Calculated properties

Crystal & Space group & Case & Theory & Remark & Result \\
\hline
tetragonal CrGa4Ge & I4/m & - & r2SCAN & - & formation enthalpy 0.08 eV atom⁻¹ \\
trigonal Cu5AlO4 & P-3m1 & - & PET-MAD, harmonic, on a structure that the potential relaxed and DFT didn't & - & frequency of the softest zone-centre optic mode with a machine-learning interatomic potential (negative when imaginary) 37 cm^-1; highest Γ-point phonon frequency without LO-TO splitting (machine-learning potential) 771 cm^-1; lowest cell-doubling zone-boundary phonon frequency (MLIP, imaginary modes shown as negative) 16 cm^-1; frequency of the most unstable phonon mode with a machine-learned interatomic potential (negative, or 0 if all modes are stable) 0 cm^-1; maximum phonon frequency (machine-learning potential) 771 cm^-1; ⟨ω_ph⟩ (ML potential) 320 cm^-1 \\
hexagonal Zr2Mn3Si & P6_3/mmc & NM calculation & r2SCAN & - & mean atomic volume 14.2 A^3/atom \\
triclinic K3Mg4Ga4(NO)F24·H2O(100) surface & P1 & - & r2SCAN & may be polar & E_surf 0.53 J/m^2 \\